Computed values

We ran HSE06 with spin–orbit coupling on mobile electrons in Ba3YIrO6 in R-3c, #167 and found that its Seebeck coefficient S at room temperature and doping concentration 1e+18 cm⁻³ is -620 μV/K, its Seebeck coefficient S at room temperature and doping concentration 1e+19 cm⁻³ is -422 μV/K, its Seebeck coefficient S at room temperature and doping concentration 1e+20 cm⁻³ is -228 μV/K and its Seebeck coefficient S at room temperature and doping concentration 1e+21 cm⁻³ is -87 μV/K.

When hole transport in Nb(S2)(P2S6) in Cmce, #64 is calculated with r2SCAN with spin–orbit coupling (remark: The undoped crystal's own electrons and holes change the coefficient by 10 μV/K or more up to 10¹⁸ per cm³ at 900 K, and the second set's often at heavier doping and lower temperature too. Those values hang on the gap, and on giving electrons and holes the same relaxation time. r2SCAN usually makes a gap too narrow. HSE06 gives these bands a gap of 2.25 eV; The holes are so heavy that they may hop rather than move in bands, which the calculation assumes), the Seebeck coefficient S at room temperature and doping concentration 1e+18 cm⁻³ is 708 μV/K, the Seebeck coefficient S at room temperature and doping concentration 1e+19 cm⁻³ is 509 μV/K, the Seebeck coefficient S at room temperature and doping concentration 1e+20 cm⁻³ is 309 μV/K and the Seebeck coefficient S at room temperature and doping concentration 1e+21 cm⁻³ is 92 μV/K.

When mobile electrons in CeTi2O6 in C2/c, #15 is calculated with HSE06 with spin–orbit coupling (remark: The electrons are so heavy that they may hop rather than move in bands, which the calculation assumes), the Seebeck coefficient S at room temperature and doping concentration 1e+18 cm⁻³ is -900 μV/K, the Seebeck coefficient S at room temperature and doping concentration 1e+19 cm⁻³ is -701 μV/K, the Seebeck coefficient S at room temperature and doping concentration 1e+20 cm⁻³ is -503 μV/K and the Seebeck coefficient S at room temperature and doping concentration 1e+21 cm⁻³ is -305 μV/K.

When hole transport in rock-salt terbium monoantimonide is calculated with HSE06, the Seebeck coefficient S at room temperature and doping concentration 1e+18 cm⁻³ is -4 μV/K, the Seebeck coefficient S at room temperature and doping concentration 1e+19 cm⁻³ is -4 μV/K, the Seebeck coefficient S at room temperature and doping concentration 1e+20 cm⁻³ is -4 μV/K and the Seebeck coefficient S at room temperature and doping concentration 1e+21 cm⁻³ is 4 μV/K.

When hole transport in weberite-type Y3TaO7 in C2221, #20 is calculated with HSE06 with spin–orbit coupling, the Seebeck coefficient S at room temperature and doping concentration 1e+18 cm⁻³ is 584 μV/K, the Seebeck coefficient S at room temperature and doping concentration 1e+19 cm⁻³ is 386 μV/K, the Seebeck coefficient S at room temperature and doping concentration 1e+20 cm⁻³ is 198 μV/K and the Seebeck coefficient S at room temperature and doping concentration 1e+21 cm⁻³ is 73 μV/K.

When hole transport in hexagonal diplatinum silicide is calculated with HSE06 with spin–orbit coupling, the Seebeck coefficient S at room temperature and doping concentration 1e+18 cm⁻³ is 8 μV/K, the Seebeck coefficient S at room temperature and doping concentration 1e+19 cm⁻³ is 8 μV/K, the Seebeck coefficient S at room temperature and doping concentration 1e+20 cm⁻³ is 8 μV/K and the Seebeck coefficient S at room temperature and doping concentration 1e+21 cm⁻³ is 7 μV/K.

We ran r2SCAN with spin–orbit coupling on holes in SrSiTeO6 in P312 (remark: The holes are so heavy that they may hop rather than move in bands, which the calculation assumes) and found that its Seebeck coefficient S at room temperature and doping concentration 1e+18 cm⁻³ is 827 μV/K, its Seebeck coefficient S at room temperature and doping concentration 1e+19 cm⁻³ is 628 μV/K, its Seebeck coefficient S at room temperature and doping concentration 1e+20 cm⁻³ is 430 μV/K and its Seebeck coefficient S at room temperature and doping concentration 1e+21 cm⁻³ is 233 μV/K.

We ran HSE06 with spin–orbit coupling on hole transport in LaAsP4 in P21/m, #11 and found that its Seebeck coefficient S at room temperature and doping concentration 1e+18 cm⁻³ is 556 μV/K, its Seebeck coefficient S at room temperature and doping concentration 1e+19 cm⁻³ is 362 μV/K, its Seebeck coefficient S at room temperature and doping concentration 1e+20 cm⁻³ is 196 μV/K and its Seebeck coefficient S at room temperature and doping concentration 1e+21 cm⁻³ is 63 μV/K.

When mobile electrons in YAuTe2 in Amm2, #38 is calculated with r2SCAN with spin–orbit coupling (remark: The undoped crystal's own electrons and holes change the coefficient by 10 μV/K or more up to 10²¹ per cm³ at 300 K, up to 10²¹ at 600 K and up to 10²¹ at 900 K, and the second set's often at heavier doping and lower temperature too. Those values hang on the overlap, and on giving electrons and holes the same relaxation time. r2SCAN can close a real gap. HSE06 gives these bands no gap), the Seebeck coefficient S at room temperature and doping concentration 1e+18 cm⁻³ is -1 μV/K, the Seebeck coefficient S at room temperature and doping concentration 1e+19 cm⁻³ is -1 μV/K, the Seebeck coefficient S at room temperature and doping concentration 1e+20 cm⁻³ is -1 μV/K and the Seebeck coefficient S at room temperature and doping concentration 1e+21 cm⁻³ is 0 μV/K.

We ran HSE06 with spin–orbit coupling on hole transport in caesium metaphosphate (CsPO3) in Pnma, #62 (remark: The holes are so heavy that they may hop rather than move in bands, which the calculation assumes) and found that its Seebeck coefficient S at room temperature and doping concentration 1e+18 cm⁻³ is 734 μV/K, its Seebeck coefficient S at room temperature and doping concentration 1e+19 cm⁻³ is 536 μV/K, its Seebeck coefficient S at room temperature and doping concentration 1e+20 cm⁻³ is 340 μV/K and its Seebeck coefficient S at room temperature and doping concentration 1e+21 cm⁻³ is 159 μV/K.

We ran r2SCAN with spin–orbit coupling on mobile electrons in wurtzite zinc monosulfide in P63mc, #186 and found that its Seebeck coefficient S at room temperature and doping concentration 1e+20 cm⁻³ is -31 μV/K.

We ran HSE06 with spin–orbit coupling on mobile electrons in RbCd(CO3)F in P-6c2, #188 and found that its Seebeck coefficient S at room temperature and doping concentration 1e+18 cm⁻³ is -419 μV/K, its Seebeck coefficient S at room temperature and doping concentration 1e+19 cm⁻³ is -227 μV/K and its Seebeck coefficient S at room temperature and doping concentration 1e+20 cm⁻³ is -73 μV/K.

We ran HSE06 with spin–orbit coupling on hole transport in AgP3S6 in P2/c, #13 and found that its Seebeck coefficient S at room temperature and doping concentration 1e+18 cm⁻³ is 628 μV/K, its Seebeck coefficient S at room temperature and doping concentration 1e+19 cm⁻³ is 431 μV/K, its Seebeck coefficient S at room temperature and doping concentration 1e+20 cm⁻³ is 246 μV/K and its Seebeck coefficient S at room temperature and doping concentration 1e+21 cm⁻³ is 95 μV/K.

When hole transport in Rb6Si2O7 in P21/c, #14 is calculated with HSE06 with spin–orbit coupling, the Seebeck coefficient S at room temperature and doping concentration 1e+18 cm⁻³ is 670 μV/K, the Seebeck coefficient S at room temperature and doping concentration 1e+19 cm⁻³ is 472 μV/K, the Seebeck coefficient S at room temperature and doping concentration 1e+20 cm⁻³ is 276 μV/K and the Seebeck coefficient S at room temperature and doping concentration 1e+21 cm⁻³ is 93 μV/K.

We ran HSE06 with spin–orbit coupling on mobile electrons in Ga2Te2S in Imm2, #44 and found that its Seebeck coefficient S at room temperature and doping concentration 1e+18 cm⁻³ is -437 μV/K, its Seebeck coefficient S at room temperature and doping concentration 1e+19 cm⁻³ is -246 μV/K, its Seebeck coefficient S at room temperature and doping concentration 1e+20 cm⁻³ is -101 μV/K and its Seebeck coefficient S at room temperature and doping concentration 1e+21 cm⁻³ is -50 μV/K.

We ran r2SCAN with spin–orbit coupling on hole transport in Ba2InAsS5 in Cmc21, #36 and found that its Seebeck coefficient S at room temperature and doping concentration 1e+18 cm⁻³ is 599 μV/K, its Seebeck coefficient S at room temperature and doping concentration 1e+19 cm⁻³ is 401 μV/K, its Seebeck coefficient S at room temperature and doping concentration 1e+20 cm⁻³ is 205 μV/K and its Seebeck coefficient S at room temperature and doping concentration 1e+21 cm⁻³ is 41 μV/K.

We ran HSE06 on holes in Hf7TiO16 in P-1 and found that its Seebeck coefficient S at room temperature and doping concentration 1e+18 cm⁻³ is 676 μV/K, its Seebeck coefficient S at room temperature and doping concentration 1e+19 cm⁻³ is 478 μV/K, its Seebeck coefficient S at room temperature and doping concentration 1e+20 cm⁻³ is 283 μV/K and its Seebeck coefficient S at room temperature and doping concentration 1e+21 cm⁻³ is 97 μV/K.

We ran HSE06 with spin–orbit coupling on electrons in BaAu2SiSe3S in P1 and found that its Seebeck coefficient S at room temperature and doping concentration 1e+18 cm⁻³ is -337 μV/K, its Seebeck coefficient S at room temperature and doping concentration 1e+19 cm⁻³ is -154 μV/K and its Seebeck coefficient S at room temperature and doping concentration 1e+20 cm⁻³ is -48 μV/K.

We ran HSE06 with spin–orbit coupling on hole transport in rock-salt calcium monotelluride and found that its Seebeck coefficient S at room temperature and doping concentration 1e+18 cm⁻³ is 441 μV/K, its Seebeck coefficient S at room temperature and doping concentration 1e+19 cm⁻³ is 248 μV/K, its Seebeck coefficient S at room temperature and doping concentration 1e+20 cm⁻³ is 90 μV/K and its Seebeck coefficient S at room temperature and doping concentration 1e+21 cm⁻³ is 23 μV/K.

We ran r2SCAN with spin–orbit coupling on electrons in Ga3BN4 in Cm and found that its Seebeck coefficient S at room temperature and doping concentration 1e+18 cm⁻³ is -328 μV/K, its Seebeck coefficient S at room temperature and doping concentration 1e+19 cm⁻³ is -147 μV/K and its Seebeck coefficient S at room temperature and doping concentration 1e+20 cm⁻³ is -41 μV/K.

We ran HSE06 with spin–orbit coupling on hole transport in ordered Sr0.5Ca0.5O in I41/amd, #141 and found that its Seebeck coefficient S at room temperature and doping concentration 1e+18 cm⁻³ is 702 μV/K, its Seebeck coefficient S at room temperature and doping concentration 1e+19 cm⁻³ is 504 μV/K, its Seebeck coefficient S at room temperature and doping concentration 1e+20 cm⁻³ is 312 μV/K and its Seebeck coefficient S at room temperature and doping concentration 1e+21 cm⁻³ is 155 μV/K.

We ran r2SCAN with spin–orbit coupling on electrons in Cs3B6H12S4Br in P63mc and found that its Seebeck coefficient S at room temperature and doping concentration 1e+18 cm⁻³ is -680 μV/K, its Seebeck coefficient S at room temperature and doping concentration 1e+19 cm⁻³ is -482 μV/K, its Seebeck coefficient S at room temperature and doping concentration 1e+20 cm⁻³ is -286 μV/K and its Seebeck coefficient S at room temperature and doping concentration 1e+21 cm⁻³ is -113 μV/K.

We ran HSE06 with spin–orbit coupling on hole transport in ordered Cd0.75Zn0.25O in P-43m, #215 and found that its Seebeck coefficient S at room temperature and doping concentration 1e+18 cm⁻³ is 686 μV/K, its Seebeck coefficient S at room temperature and doping concentration 1e+19 cm⁻³ is 488 μV/K, its Seebeck coefficient S at room temperature and doping concentration 1e+20 cm⁻³ is 293 μV/K and its Seebeck coefficient S at room temperature and doping concentration 1e+21 cm⁻³ is 116 μV/K.

When hole transport in cubic sodium tetrathioantimonate is calculated with HSE06 with spin–orbit coupling, the Seebeck coefficient S at room temperature and doping concentration 1e+18 cm⁻³ is 611 μV/K, the Seebeck coefficient S at room temperature and doping concentration 1e+19 cm⁻³ is 414 μV/K, the Seebeck coefficient S at room temperature and doping concentration 1e+20 cm⁻³ is 227 μV/K and the Seebeck coefficient S at room temperature and doping concentration 1e+21 cm⁻³ is 83 μV/K.

We ran HSE06 with spin–orbit coupling on mobile electrons in palladium monoselenide (PdSe) in P42/m, #84 and found that its Seebeck coefficient S at room temperature and doping concentration 1e+18 cm⁻³ is -369 μV/K, its Seebeck coefficient S at room temperature and doping concentration 1e+19 cm⁻³ is -184 μV/K and its Seebeck coefficient S at room temperature and doping concentration 1e+20 cm⁻³ is -50 μV/K.

When electrons in KSn2Cl5 in I4/mcm is calculated with HSE06 with spin–orbit coupling, the Seebeck coefficient S at room temperature and doping concentration 1e+18 cm⁻³ is -512 μV/K, the Seebeck coefficient S at room temperature and doping concentration 1e+19 cm⁻³ is -314 μV/K, the Seebeck coefficient S at room temperature and doping concentration 1e+20 cm⁻³ is -129 μV/K and the Seebeck coefficient S at room temperature and doping concentration 1e+21 cm⁻³ is -72 μV/K.

We ran HSE06 with spin–orbit coupling on electrons in Ag3BiS3 in R3c and found that its Seebeck coefficient S at room temperature and doping concentration 1e+18 cm⁻³ is -527 μV/K, its Seebeck coefficient S at room temperature and doping concentration 1e+19 cm⁻³ is -330 μV/K, its Seebeck coefficient S at room temperature and doping concentration 1e+20 cm⁻³ is -147 μV/K and its Seebeck coefficient S at room temperature and doping concentration 1e+21 cm⁻³ is -40 μV/K.

When mobile electrons in Er2O2(CN2) in P-3m1, #164 is calculated with HSE06, the Seebeck coefficient S at room temperature and doping concentration 1e+18 cm⁻³ is -450 μV/K, the Seebeck coefficient S at room temperature and doping concentration 1e+19 cm⁻³ is -256 μV/K, the Seebeck coefficient S at room temperature and doping concentration 1e+20 cm⁻³ is -96 μV/K and the Seebeck coefficient S at room temperature and doping concentration 1e+21 cm⁻³ is -22 μV/K.

We ran HSE06 with spin–orbit coupling on hole transport in sodium tetrahydridoborate (NaBH4) in P42/nmc, #137 and found that its Seebeck coefficient S at room temperature and doping concentration 1e+18 cm⁻³ is 665 μV/K, its Seebeck coefficient S at room temperature and doping concentration 1e+19 cm⁻³ is 467 μV/K, its Seebeck coefficient S at room temperature and doping concentration 1e+20 cm⁻³ is 274 μV/K and its Seebeck coefficient S at room temperature and doping concentration 1e+21 cm⁻³ is 117 μV/K.

We ran r2SCAN with spin–orbit coupling on hole transport in bismuth tellurium iodide (BiTeI) in P3m1, #156 (remark: The undoped crystal's own electrons and holes change the coefficient by 10 μV/K or more up to 10¹⁹ per cm³ at 600 K and up to 10¹⁹ at 900 K, and the second set's often at heavier doping and lower temperature too. Those values, of which some even have their sign reversed, hang on the gap, and on giving electrons and holes the same relaxation time. r2SCAN usually makes a gap too narrow. HSE06 gives these bands a gap of 0.44 eV) and found that its Seebeck coefficient S at room temperature and doping concentration 1e+18 cm⁻³ is 407 μV/K, its Seebeck coefficient S at room temperature and doping concentration 1e+19 cm⁻³ is 216 μV/K, its Seebeck coefficient S at room temperature and doping concentration 1e+20 cm⁻³ is 90 μV/K and its Seebeck coefficient S at room temperature and doping concentration 1e+21 cm⁻³ is 40 μV/K.

When mobile electrons in SnTeSe4 in P2/m, #10 is calculated with r2SCAN with spin–orbit coupling (remark: The undoped crystal's own electrons and holes change the coefficient by 10 μV/K or more up to 10¹⁹ per cm³ at 300 K, up to 10²⁰ at 600 K and up to 10²⁰ at 900 K, and the second set's often at heavier doping and lower temperature too. Those values, of which some even have their sign reversed, hang on the overlap, and on giving electrons and holes the same relaxation time. r2SCAN can close a real gap. HSE06 gives these bands a gap of 0.22 eV), the Seebeck coefficient S at room temperature and doping concentration 1e+18 cm⁻³ is 48 μV/K, the Seebeck coefficient S at room temperature and doping concentration 1e+19 cm⁻³ is 20 μV/K and the Seebeck coefficient S at room temperature and doping concentration 1e+20 cm⁻³ is -52 μV/K.

We ran HSE06 with spin–orbit coupling on hole transport in double perovskite La2MgGeO6 and found that its Seebeck coefficient S at room temperature and doping concentration 1e+18 cm⁻³ is 773 μV/K, its Seebeck coefficient S at room temperature and doping concentration 1e+19 cm⁻³ is 575 μV/K, its Seebeck coefficient S at room temperature and doping concentration 1e+20 cm⁻³ is 377 μV/K and its Seebeck coefficient S at room temperature and doping concentration 1e+21 cm⁻³ is 184 μV/K.